Computed values

When a 2D sheet of GeGaSbTe4 is calculated with PBE (remark: doubtful), the IP is 5.03 eV. We ran PW91 on a 2D sheet of Mo2SeS3 (uniaxial strain ε_xx = -1.6%, x ∥ shortest lattice vector) and found that its IP is 5.73 eV.